Calculated properties

| Crystal | Space group | Case | Functional | Remark | Result |
|---|---|---|---|---|---|
| amorphous In-Ga-Zn oxide (In:Ga:Zn = 3:2:1) | - | O atom (bonded to 2 In and 1 Ga at 1.82 to 2.05 Å), defect-free, quenched sample 8 | LAK on r2SCAN geometries | such values missed their lab check; a learned potential made the glass | C_Q (e²qQ/h) of ¹⁷O 4.12 MHz |
| a Si dangling bond (backed by two Si and one O) near the interface of SiO2 on Si(001) | - | 1.2 Å into the Si from interface 1, total charge 0, reaction: Si-F + H2O → Si-OH + HF | HISS | one path at one site in one model; an end point may not be fully relaxed; not checked against measurements | E(initial) w.r.t. isolated passivated site (q = 0) + gas-phase H2O -0.36 eV; E(TS) w.r.t. isolated passivated site (q = 0) + gas-phase H2O 1.32 eV; final-state energy relative to the isolated neutral passivated site and gas-phase H2O 0.11 eV |
| bixbyite Y2O3 | - | (N_O–H_i) defect complex, charge -1, spin 1/2, about C1 symmetry, nucleus: O with 4 Y at 2.21 to 2.28 Å, 4.42 Å from the atom with the most spin | r2SCAN on HSE06 geometries | this charge is never the stable one; in a test radical the isotropic part was over 25% off the all-electron value | Fermi contact hyperfine coupling a_iso of ¹⁷O -17.1 MHz; axial component of the ¹⁷O hyperfine tensor, (A∥ − A_iso)/2 -3.83 MHz |
| zincblende BP | F-43m, no. 216 | Pt_i | DD-RSH-CAM | - | r_min(Pt–B), charge state q = +2 1.95 Å; r_min(Pt–B), charge state q = +1 1.99 Å; r_min(Pt–B), charge state q = 0 2.01 Å |
| a single In adatom at a close-packed step of fcc Co(100) | - | - | transition-state theory on r2SCAN+rVV10 with RPBE's prefactor | this method missed its lab check on barriers | step-edge diffusion hop rate per path along the lower side of the step at 25 °C 1.9e+09 s⁻¹; step-edge diffusion hop rate per path along the lower side of the step at 100 °C 7.2e+09 s⁻¹; step-edge diffusion hop rate per path along the lower side of the step at 250 °C 3.3e+10 s⁻¹ |
| Hf(OH)3F + H2O → Hf(OH)4 + HF (gas-phase protonolysis) | - | - | r2SCAN-D4//ωB97X-D3(BJ) | the same calculation in ωB97M-V missed its lab check on activation energies; the saddle lies below the separated products | enthalpy of activation at 298 K (singlet pathway, from separated reactants) 2.5 kJ mol⁻¹ |
| cubic W | Im-3m, no. 229 | Fe solute substituting for W at the 71° mixed dislocation with Burgers vector 1/2⟨111⟩, b = 1/2⟨111⟩, ξ ∥ ⟨111⟩, (110) glide plane, defect repeated periodically every 8.2 Å along the line | DFT (PBEsol) | - | shortest interatomic distance to Fe in the bulk crystal 2.71 Å; Löwdin atomic charge on Fe (bulk) 0.52 e; m_Hirshfeld(Fe) in the bulk 2.21 Bohr magnetons |
| gaseous GaMe2(OH) | - | name: hydroxodimethylgallium | G0W0@ωB97X-D3(BJ)//ωB97X-D3(BJ) | not checked against measurements | ionization energy of occupied level 2, counted from the highest, degenerate levels grouped 11.2 eV; ionization energy of occupied level 3, counted from the highest, degenerate levels grouped 13.5 eV; ionization energy of occupied level 4, counted from the highest, degenerate levels grouped 14.2 eV; ionization energy of occupied level 5, counted from the highest, degenerate levels grouped 16.2 eV; ionization energy of occupied level 6, counted from the highest, degenerate levels grouped 22.1 eV; ionization energy of occupied level 7, counted from the highest, degenerate levels grouped 22.3 eV |
| amorphous SiBCN with 8% H (modelled as Si28B24N54C8H10) | - | reaction B-N + HBr → B-Br + H-N of one molecule with one B-N bond, at one 1.44 Å bond picked as typical, with the attacked B bonded to 2 N and 1 C, and the leaving N to 2 B and 1 Si at angles of 98° and 129° to the bond, before the molecule comes | r2SCAN+rVV10 | the glass is a bond-switching model | Bader charge on the attacked B atom 2.14 e; Bader charge on the leaving N atom -2.27 e |
| wurtzite GaN with Be on 8.33% of the cation sites and Hf on 8.33% of the cation sites | - | stress-free, one quasi-random Ga40Be4Hf4N48 cell | DFT-LDA | the same calculation in HSE06 missed its lab check | calculated bandgap energy (counting any defect levels) 2.13 eV |
| Si2H6/Mo3Si(110) (Si-terminated, Si precoverage 8.9 nm⁻²) | - | 1.35 nm² of surface per periodic cell | rev-vdW-DF2 | - | net atoms-in-molecules (AIM) charge of the adsorbate -0.04 e; ΔΦ_ads -0.04 eV; highest harmonic vibrational frequency of the adsorbate 2156 cm^-1 |
| orthorhombic P | Cmce, no. 64 | black-phosphorus type, lattice parameters a < c < b, tensile strain along [100] with other stresses relaxed | optB88-vdW | - | tensile Cauchy stress σ at a strain of 1% 1.41 GPa; tensile Cauchy stress σ at a strain of 2.5% 3.28 GPa; tensile Cauchy stress σ at a strain of 5% 5.72 GPa; tensile Cauchy stress σ at a strain of 7.5% 7.51 GPa; tensile Cauchy stress σ at a strain of 10% 9.17 GPa; tensile Cauchy stress σ at a strain of 12.5% 10.8 GPa |
| hexagonal tungsten carbide WC | P-6m2, no. 187 | vacancy-mediated antimony diffusion, occupying the W lattice site, associated with a missing W atom | DFT (r2SCAN) | - | Bader charge on Sb at the saddle point 1.44 e; transition-state antimony magnetic moment 0 Bohr magnetons; saddle-point relaxation volume 5.2 Å3; d_min(Sb-C) at the TS 2.26 Å; d_min(Sb-W) at the TS 2.83 Å |
| bixbyite In2O3 | Ia-3 | interstitial Zn, charge +2 | PBEsol (partly with r2SCAN force constants) + T-matrix | not checked against measurements; the defect's scattering is probably a little low; a charged defect's resonance can depend on the cell's size | lowest resonance frequency in phonon scattering from the phase shifts, including broad resonances 2.0 THz |
| clean AlAs(110) surface | - | reaction GaCl3(g) → GaCl2* + Cl* (dissociative adsorption; GaCl2 goes to the As atom and Cl to the Al atom) at two bonded surface atoms (bare Al and bare As), calculated in a cell of 1.36 square nanometers | r2SCAN+rVV10 | the saddle may be that of another motion; so low a frequency is only rough | lower bound on the magnitude of the TS imaginary frequency 17 cm^-1 |
| a-InGaZnO (In:Ga:Zn = 2:3:1) | - | O atom (bonded to 1 In and 2 Ga; 2.99 Å from the defect) at an O vacancy (charge 0; the missing O was bonded to 1 In and 2 Ga; nearest metals Ga at 1.5 Å, In at 1.9 Å, Ga at 2.4 Å, Ga at 3.3 Å and Ga at 3.7 Å) | HSE06 on r2SCAN geometries | such values missed their lab check; a learned potential made the glass | C_Q (e²qQ/h) of ¹⁷O 2.87 MHz |
| β-Si3N4 | P63/m, no. 176 | Pd_Si, charge -2, spin 1, about Cs symmetry, nucleus: N with 3 Si at 1.73 to 1.77 Å, 3.11 Å from the atom with the most spin | hybrid DFT (HSE06) | - | PAW-sphere p spin population of the atom 0.012 electrons |
| zincblende InP | F-43m, no. 216 | Fe_In, charge -1, spin 2, about D2d symmetry, nucleus: In with 4 P at 2.56 Å, 8.34 Å from the atom with the most spin, mean of 4 alike | r2SCAN on HSE06 geometries | the isotropic part lacks core polarization; in a test radical the isotropic part was over 25% off the all-electron value | ¹¹⁵In isotropic hyperfine constant 3.18 MHz; axial component of the ¹¹⁵In hyperfine tensor, (A∥ − a_iso)/2 0.20 MHz |
| a-InGaZnO (In:Ga:Zn = 3:1:1) | - | In atom (bonded to 6 O; 3.16 Å from the defect) at interstitial H (charge +1; as a hydroxyl; nearest metals Ga at 2.4 Å, In at 2.6 Å, Ga at 2.6 Å, In at 2.9 Å and In at 2.9 Å) | DFT (r2SCAN) | not checked against measurements; a learned potential made the glass; without the cell's charged background, about 0.2 eV higher per unit of positive charge; with the core hole its sign may differ | initial-state chemical shift of the In 1s binding energy from its mean in the defect-free film 0.10 eV; In 1s binding energy shift in the initial-state approximation, relative to the same atom without the defect 0.15 eV |
| bilayer of a-HfO2 on top of a-SiO2 | - | O atom (bonded to 1 H at 0.98 Å, 1 Si at 1.66 Å and 1 Hf at 2.35 Å; bonded to the added H; 0.7 Å into the amorphous SiO2 from the interface) at interstitial H (charge +1; 0.9 Å into the amorphous SiO2 from the interface) in a stack | hybrid DFT (HSE06) | one small model of the interface | ground-state intrinsic atomic orbital (IAO) charge on the oxygen atom -0.81 e |
| polar orthorhombic (Pca21) HfO2 with Si on 3.12% of the cation sites and Sn on 3.12% of the cation sites | - | stress-free, one quasi-random Hf30SiSnO64 cell, uniform polarization reversal with the polar and spacer layers swapping roles | r2SCAN+rVV10 | another path to the same state is lower | volume per cation site at the transition state 34.74 Å3; calculated bandgap energy (at the transition state) 5.02 eV |
| polar orthorhombic (Pca21) Hf0.5Zr0.5O2 with Ca on 6.25% of the cation sites and compensating vacancies on 3.12% of the O sites | - | (111) film at -2% biaxial strain, one quasi-random Hf15Zr15Ca2O62 cell, lowest unconstrained path found for polarization reversal in 32 formula units | DFT (PBEsol) | not checked against measurements | transition-state energy for polarization switching, relative to the initial polar state 19.9 meV per formula unit |
| Ga-Zn-O in the amorphous phase (Ga:Zn at. ratio 5:1) | - | O atom (bonded to 3 Ga; to 2 Ga without the defect; 3.01 Å from the defect) at an O vacancy (charge 0; the missing O was bonded to 3 Ga; nearest metals Ga at 1.3 Å, Ga at 1.4 Å, Ga at 3.0 Å, Ga at 3.2 Å and Ga at 3.5 Å) | HSE06 on r2SCAN geometries | such values missed their lab check; a learned potential made the glass; includes a lasting rearrangement of the glass | C_Q (e²qQ/h) of ¹⁷O 6.25 MHz |
| the gas-phase dissociative electron attachment e⁻ + TeH(NHtBu) → TeH⁻ + NHtBu | - | - | r2SCAN-D4//ωB97X-D3(BJ) | not checked against measurements | minimum energy thermochemically required for the reaction at 0 K -0.24 eV |
| H-transfer step from adsorbed NH2N to the Ir(100) surface, NH2N* → NHN* + H* | - | - | r2SCAN+rVV10//rev-vdW-DF2 | the same calculation in rev-vdW-DF2 missed its lab check | E_a from the adsorbed reactant 0.87 eV |
| zincblende GaAs | - | Zr_Ga, charge 0, spin 1/2, about D2 symmetry, nucleus: Zr with 4 As at 2.61 Å, part of the defect and with the most spin | PBEsol on HSE06 geometries | not checked against measurements | e²qQ/h (⁹¹Zr) -24.5 MHz |
| am-SiO2 with a surface OH concentration of 4.1 per nm² | - | C atom (in C7H11NZr; bonded to 3 H and N; one of 2 alike) of the adsorbed product of the step O-H* + O-Zr(C5H5)(NMe2)2* → (O)2Zr(C5H5)(NMe2)* + HNMe2 (earlier: ZrCp(NMe2)3 binds at O-H and loses NMe2 as HNMe2), areal coverage of 0.69 per square nanometer | HSE06 ΔSCF on r2SCAN+rVV10 geometries | not checked against measurements; one small patch, and a learned potential made the glass; the surface is metastable, as it has a lower form; the product may have lower forms | C 1s core-level shift relative to C bonded to 3 H and N in gas-phase ZrCp(NMe2)3 0.52 eV |
| cubic RuAl intermetallic | Pm-3m, no. 221 | random distribution of Hf on the Al sublattice, 24% of Al sites, equivalent to 11.8 per 100 total lattice sites | DFT (PBEsol) | - | typical spacing from one hafnium atom to the closest other hafnium atom 3.14 Å; typical distance d(Hf–Al) to the closest Al atom 2.99 Å; typical distance d(Hf–Ru) to the closest Ru atom 2.63 Å; typical spacing from one aluminum atom to the closest other aluminum atom 2.99 Å; typical distance d(Al–Ru) to the closest Ru atom 2.58 Å; typical spacing from one ruthenium atom to the closest other ruthenium atom 2.94 Å |
| O vacancy near the interface of HfO2/SiO2 on Si(001) (model 2) | - | in amorphous HfO2, 4.6 Å away from interface 3, which is the second interface between SiO2 and HfO2, with 3 bonds to Hf | hybrid DFT (HSE06) | one site in one model; one charge is only metastable; the glass itself may hold the carrier; not converged with the cell's size; this method missed its lab check; includes rebonding | 1D configuration coordinate offset ΔQ, charge states +1/0 18.0 amu^½ Å |
| near-interface O vacancy in a-SiO2/β-Ga2O3(-201) | - | z = 3.0 Å into a-SiO2 (z = 0 at interface 1), bonding neighbors: 2 Si | DFT (r2SCAN) | one site in one model; not converged with the cell's size; the same calculation in HSE06 missed its lab check | effective U for charge state +1 -2.51 eV |
| atom of bromine bound to the aluminum-terminated (110) face of Al3Ta already covered with 9.3 carbon atoms per square nanometer | - | 1.4 nm² of surface per periodic cell | rev-vdW-DF2 | the surface itself rearranges; the layer has a lower arrangement that the search missed; the search may have missed a lower arrangement of the layer; may include a further rebuilding of the surface | d(Br_ads–Al_surf), shortest 2.49 Å |
| monoclinic ZrO2 | - | (Nb_Zr–O_i) defect complex, charge -2, spin 1/2, about C1 symmetry, nucleus: O with 1 Nb at 2.09 Å, 2 Zr at 2.09 to 2.17 Å and 2 O at 2.32 to 2.37 Å, part of the defect, 2.09 Å from the atom with the most spin | PBEsol on HSE06 geometries | - | Fermi contact hyperfine coupling a_iso of ¹⁷O -0.91 MHz; axial component of the ¹⁷O hyperfine tensor, (A∥ − A_iso)/2 -4.61 MHz; quadrupolar coupling constant χ of oxygen-17 1.79 MHz; site spin magnetisation (Voronoi-cell integration) 0.032 electrons |